crystal	symmetry	system	functional	remark	result
Mg3CdTe4	P-43m	Pt on Mg's site, an ordered alloy	r²SCAN+rVV10	the spin is unsure	unpaired electrons (charge -1) 1; unpaired electrons (charge -2) 0.0; local moment on the Pt atom (charge -1, in its PAW sphere) 0.48 μB
Al7BN8	Cm	Ru interstitial, alloy with ordered site occupancies	r2SCAN	the spin is unsure; a lower state may be missing	unpaired electrons (charge +4) 2; unpaired electrons (charge +3) 1; unpaired electrons (charge +2) 0.0; unpaired electrons (charge 0) 0.0; unpaired electrons (charge -1) 1; unpaired electrons (charge -2) 0.0
Al2SbAs	P-4m2	Ge on As's site, an ordered alloy	r²SCAN+rVV10	-	unpaired electrons (charge 0) 1; unpaired electrons (charge -1) 0.0; local moment on the Ge atom (charge 0, in its PAW sphere) 0.06 μB
rhombohedral dibismuth tritelluride	R-3m	Co interstitial	r²SCAN+rVV10	a lower state may be missing	unpaired electrons (charge +2) 3; unpaired electrons (charge +1) 2; local moment on the Co atom (charge +2, in its PAW sphere) 2.14 μB; local moment on the Co atom (charge +1, in its PAW sphere) 1.81 μB
tritantalum pentanitride (Ta3N5)	Cmcm	Co at the Ta position, Wyckoff position 4c, coordinated by 6 N at an average distance of 2.08 Å	r2SCAN	-	unpaired electrons (charge +3) 1; unpaired electrons (charge +2) 0.0; unpaired electrons (charge -3) 3; local moment on the Co atom (charge +3, in its PAW sphere) 1.07 μB; local moment on the Co atom (charge -3, in its PAW sphere) 2.51 μB
zinc-blende ZnS	F-43m	Ti on Zn's site	r2SCAN	the spin is unsure	unpaired electrons (charge +2) 0.0; unpaired electrons (charge +1) 1; unpaired electrons (charge 0) 2; local moment on the Ti atom (charge +1, in its PAW sphere) 0.89 μB; local moment on the Ti atom (charge 0, in its PAW sphere) 1.58 μB
dizinc stannate (Zn2SnO4)	P4122	K at the Zn position, Wyckoff position 4c, coordinated by 4 O at an average distance of 1.99 Å	r2SCAN	-	unpaired electrons (charge 0) 1; unpaired electrons (charge -1) 0.0
stibnite diantimony trisulfide	-	Ag at the Sb position, Wyckoff position 4c, coordinated by 6 S at an average distance of 2.84 Å	r²SCAN+rVV10	a lower state may be missing; the spin is unsure	unpaired electrons (charge +2) 0.0; unpaired electrons (charge 0) 0.0; unpaired electrons (charge -2) 0.0; unpaired electrons (charge -4) 0.0
WO3	P21/c	interstitial Mn	r2SCAN	a lower state may be missing	unpaired electrons (charge +7) 2; unpaired electrons (charge +4) 3; unpaired electrons (charge +3) 4; unpaired electrons (charge +2) 5; local moment on the Mn atom (charge +4, in its PAW sphere) 2.91 μB; local moment on the Mn atom (charge +3, in its PAW sphere) 3.76 μB
zinc-blende AlP	F-43m	Cd on Al's site	r2SCAN	-	unpaired electrons (charge 0) 1; unpaired electrons (charge -1) 0.0
ordered AlSb0.125As0.875	F-43m	Cr interstitial, alloy with ordered site occupancies	r2SCAN	a lower state may be missing	unpaired electrons (charge +2) 4; unpaired electrons (charge +1) 5; local moment on the Cr atom (charge +2, in its PAW sphere) 3.37 μB; local moment on the Cr atom (charge +1, in its PAW sphere) 3.54 μB
rhombohedral yttrium oxide fluoride	-	C at the Y position	r2SCAN	the spin is unsure	unpaired electrons (charge -4) 1; unpaired electrons (charge -5) 0.0
bixbyite scandium sesquioxide	-	Ba at the Sc position, 8a site, CN = 6 (O), d_avg = 2.12 Å	r2SCAN	-	unpaired electrons (charge +1) 0.0; unpaired electrons (charge 0) 1; unpaired electrons (charge -1) 0.0
tetragonal lead(II) titanate	-	Mn interstitial	r2SCAN	a lower state may be missing	unpaired electrons (charge +3) 4; unpaired electrons (charge +2) 3; unpaired electrons (charge +1) 2; local moment on the Mn atom (charge +3, in its PAW sphere) 3.47 μB; local moment on the Mn atom (charge +2, in its PAW sphere) 2.85 μB; local moment on the Mn atom (charge +1, in its PAW sphere) 2.74 μB
t-hafnium(IV) oxide	-	Ni at the Hf position	r2SCAN	-	unpaired electrons (charge +6) 2; unpaired electrons (charge +5) 1; unpaired electrons (charge +4) 0.0; unpaired electrons (charge -1) 3; unpaired electrons (charge -2) 2; unpaired electrons (charge -3) 1
2H-MoTe2	P63/mmc	B on Mo's site	r²SCAN+rVV10	the spin is unsure	unpaired electrons (charge +1) 0.0
lead zirconate titanate 50/50 (Pb2ZrTiO6)	R3m	Fe interstitial	r2SCAN	a lower state may be missing	unpaired electrons (charge +5) 3; unpaired electrons (charge +4) 4; unpaired electrons (charge +3) 3; unpaired electrons (charge 0) 2; local moment on the Fe atom (charge +5, in its PAW sphere) 2.75 μB; local moment on the Fe atom (charge +4, in its PAW sphere) 2.98 μB
ordered Mg0.5Zn0.5O	Pmc21	Ca at the Mg position, alloy with ordered site occupancies	r2SCAN	-	unpaired electrons (charge +1) 1; unpaired electrons (charge 0) 0.0
argutite (germanium(IV) oxide)	-	Mo interstitial	r2SCAN	the spin is unsure; a lower state may be missing	unpaired electrons (charge +6) 0.0; unpaired electrons (charge +5) 1; unpaired electrons (charge +3) 1; unpaired electrons (charge +2) 2; local moment on the Mo atom (charge +5, in its PAW sphere) 0.83 μB; local moment on the Mo atom (charge +3, in its PAW sphere) 0.88 μB
ordered In0.75Al0.25As	P-43m	Pt at the In position, alloy with ordered site occupancies	r²SCAN+rVV10	the spin is unsure	unpaired electrons (charge +2) 1; unpaired electrons (charge 0) 1; local moment on the Pt atom (charge +2, in its PAW sphere) 0.23 μB; local moment on the Pt atom (charge 0, in its PAW sphere) 0.31 μB
InAlP2	P-4m2	Re on Al's site	r2SCAN	the spin is unsure	unpaired electrons (charge +2) 2; unpaired electrons (charge +1) 1; unpaired electrons (charge 0) 0.0; unpaired electrons (charge -1) 1; local moment on the Re atom (charge +2, in its PAW sphere) 1.25 μB; local moment on the Re atom (charge +1, in its PAW sphere) 0.62 μB
ferroelectric lithium metaniobate	-	Pt interstitial	r2SCAN	the spin is unsure; a lower state may be missing; the guest may have taken a host atom's site	unpaired electrons (charge +6) 2; unpaired electrons (charge +5) 1; unpaired electrons (charge +4) 0.0; unpaired electrons (charge +2) 0.0; unpaired electrons (charge 0) 0.0; local moment on the Pt atom (charge +6, in its PAW sphere) 0.61 μB
MgZn3Se4	P-43m	Mo on Mg's site, an ordered alloy	r2SCAN	the spin is unsure	unpaired electrons (charge +2) 2; unpaired electrons (charge +1) 3; unpaired electrons (charge 0) 4; unpaired electrons (charge -1) 5; local moment on the Mo atom (charge +2, in its PAW sphere) 1.67 μB; local moment on the Mo atom (charge +1, in its PAW sphere) 2.41 μB
InAl3As4	P-43m	La on In's site, an ordered alloy	r2SCAN	-	unpaired electrons (charge +1) 1; unpaired electrons (charge 0) 0.0